Li2MnCoAs2 (space group P-4m2) by PBE (remark: doubtful) → mean atomic volume 15.0 Å^3/atom
orthorhombic Ca2 Cu1 (space group Pnma), uniaxial [100] strain of +1.2% by PET-OMat-S (machine-learned potential) → mean atomic volume 30.3 Å^3/atom